First-principles data

[PBEsol] NbRuCu [P63/mmc, hexagonal]: density = 10.15 g/cm³, mean distance to the nearest neighbour = 2.533 Å, lattice constant a = 4.266 Å, lattice constant c = 5.346 Å, mean distance from the Cu site to its 11 nearest neighbours = 2.686 Å
[PBEsol] NaAlSiO4 [I-4, tetragonal]: bulk modulus = 57 GPa [measured: NaAlSiO4 (calcium ferrite type, Pnma): bulk modulus 185 GPa (polycrystal, third-order Birch-Murnaghan fit, K' refined, diamond anvil cell XRD)]